[PBEsol] HgPb4SeTe4 (I4/mmm) (remark: without LO-TO splitting): highest optical phonon frequency at Γ = 166 1/cm
[PBEsol] InFe5Mn2 (I4/mmm): lowest zone-center optical phonon frequency (negative if imaginary) = 94.30 1/cm
[r²SCAN] NaBiTi2O6 (R3): volume = 11.7 A^3/atom
[HSE06] Cu2Sr2O5 (Pbam), +2.4% uniaxial strain along [100], other dimensions held (remark: doubtful): calculated electronic band gap = 0.45 eV
[PBEsol] Mg2GeO4 (C2/m), on the lattice of Mg2SnO4 (remark: doubtful: a control may not isolate what it is meant to, or may not be quite as described): energy at which optical absorption first reaches 10 per micrometre = 4.146 eV, 589 nm reflectivity = 10.38 %, refractive index at a wavelength of 589 nm = 1.950, refractive index at a wavelength of 193 nm = 2.297, k at 193 nm = 0.538; vs experiment: unstrained Mg2GeO4 (spinel, Fd-3m): refractive index = 1.768 (at 589 nm)
[PBEsol] AlScY2O6 (C2/m): volume = 11.2 A^3/atom
[LAK] Pt7W (Fm-3m) (remark: doubtful): DOS near EF (about ±0.2 eV) = 1.248 states/eV per atom
[PBEsol] Al2Mo5C3 (R-3m): formation energy per atom = -0.15 eV/atom
[PBEsol] 3R-GaAgO2, +2.25% biaxial strain in the (0001) plane, other dimensions held: electron effective mass m* = 0.31 mₑ
[CAM-B3LYP] Tl2GeClBr5 (I4mm): calculated electronic band gap = 4.68 eV
[HSE06] Al3Rh3Co2 (P4/mmm): total magnetic moment per atom = 0.53 μB/atom
[PBEsol] Sn5Pb4Si3 (P3m1): volume = 32.6 A^3/atom